First-principles data

- KPbBi (P63mc): PET-OMAD-S (machine-learned potential) heat of formation -0.24 eV per atom
- CsHSe(11-20) slab (R3m), 14.0 Å film: HSE06 (remark: doubtful: it includes the strain energy of another functional's geometry) specific surface energy 0.16 J/m2
- InGaO3 II, Ru-on-Ga substitution, 1 in 6: mBEEF cell spin magnetic moment 3.064 Bohr magnetons, largest local magnetic moment (spin contribution) 2.296 Bohr magnetons
- Ge4Sn2STe5 (Cm): HISS (remark: doubtful: the cells may differ in a second way, such as a distortion that only some of them made, so their differences needn't come from the stated change) calculated band gap 0.51 eV
- Ti3Cu (Pm-3m), Ta-on-Ti substitution, 1 in 24: PBEsol ΔE_sub 0.11 eV
- TaNb2Ge6 (C222), Bi substituting for Ge (next to 5 Ge, 2 Nb and 3 Ta), 16.7% Bi: r2SCAN unit-cell parameter a 5.143 angstrom, b 8.881 angstrom, c 6.894 angstrom, mean dopant-site bond length (CN = 10) 2.924 angstrom, relative change in mean atomic volume 8.553 %
- Mg3LaRh8 (Cm), neutral Mg on the Rh site (site 2 of 4), 36-atom cell, from the pure elements: HSE06 (remark: doubtful: it includes the strain energy of another functional's geometry) formation enthalpy -0.21 eV
- HgCN2 (P21/c), Bi substituting for Hg, 1 in 8: HSE06 (remark: doubtful: it includes the strain energy of another functional's geometry) ΔE_sub 0.74 eV
- Hf2RhNiCu2Al2 (P-4m2), neutral Hf on the Ni site, 32-atom cell: PBEsol mean density of states in a window of roughly ±0.4 eV centred on EF 0.609 states/eV per atom
- Sn2Si5 (C2/m), neutral Sn vacancy (next to 3 Si and 1 Sn), 42-atom cell: vdW-DF-cx calculated highest occupied to lowest unoccupied eigenvalue gap 0.000 eV
- LaAuS2 (C2/m), (010) surface, 4.6 Å film: HSE06 (remark: doubtful: it includes the strain energy of another functional's geometry) specific surface energy 0.39 J/m2
- Co2Cu5 (R-3m): PBEsol compression modulus 186 GPa
- ZrGa2Al3 (C2/c), (001) surface, 7.8 Å film: r2SCAN+SOC mean density of states in a window of roughly ±0.2 eV centred on EF 0.299 states/eV per atom
- MgPtSn(10-10) slab (P-62m), 17.2 Å film: r2SCAN specific surface energy 1.18 J/m2
- Ba3Zr2PbO9 (P-3m1): r2SCAN volume per atom 15.2 Å3/atom
- Zr3S2Te4 (R3): SOGGA11 (remark: doubtful: it includes the strain energy of another functional's geometry) heat of formation -1.21 eV per atom
- TiIrO4 (Pmn21), neutral Ti on the Ir site, 48-atom cell, from the pure elements: r2SCAN (remark: doubtful) formation enthalpy -7.09 eV
- Mg7NiO8 (P4/mmm), neutral O vacancy (site 3 of 4), 32-atom cell: HSE06 (remark: doubtful) calculated largest Eg near the Fermi energy 1.257 eV
- hexagonal tricobalt nitride, C-on-N substitution, 1 in 6: HSE06 (remark: doubtful: the cell isn't fully relaxed) ΔE_sub -0.15 eV
- CuBSSe(010) slab (Cc), 10.8 Å film: r2SCAN calculated minimum direct band gap 1.505 eV
- silicon ditelluride, nanosheet: HSE06 VBM depth below vacuum 5.68 eV
- Ca3Sn(10-11) slab (P63/m), 12.4 Å film: HSE06 (remark: doubtful: it includes the strain energy of another functional's geometry) specific surface energy 0.77 J/m2
- FeCuO3 (R-3): PBEsol (remark: not the ground state) second-order elastic constant C44 20.29 GPa, largest local magnetic moment (spin contribution) 1.806 Bohr magnetons, polycrystalline Poisson's ratio ν (Hill average) 0.402, polycrystalline longitudinal sound velocity 6.344 km s⁻¹, polycrystalline transverse sound velocity 2.571 km s⁻¹, Debye temperature (elastic) 413.6 K
- Cs2HfBr5I (I4mm): TPSS hole effective mass (harmonic mean over directions) 0.970 m₀